DFT results

* 4H-silicon carbide (space group P63mc, no. 186), Pb_{Si}, 4H polytype, hexagonal Si site, neutral charge state, orientationally averaged: r2SCAN + T-matrix and Boltzmann transport (remark: this method missed its lab check) lattice thermal conductivity at 300 K for a defect concentration of 1 × 10¹⁷ cm⁻³ 422 W/(m K), 300 K lattice thermal conductivity at a defect density of 1E18 cm-3 388 W/(m K), lattice thermal conductivity at 300 K for a defect concentration of 1 × 10¹⁹ cm⁻³ 292 W/(m K), phononic thermal conductivity at 300 K with 1 × 10²⁰ defects per cubic centimeter 137 W/(m K)